DFT-PBEsol predicts that SrCa3AgPd3 [Pmm2] (remark: doubtful) has a ΔE_mix vs. P4/mmm SrCa₃Pd₄ and P4/mmm SrCa₃Ag₄ of -12.10 meV per atom.

DFT (r2SCAN) gives intermetallic SrCa₃Ag₃Pd [Pmm2, #25] (remark: doubtful) a ΔE_mix vs. P4/mmm SrCa₃Pd₄ and P4/mmm SrCa₃Ag₄ of -3.323 meV per atom.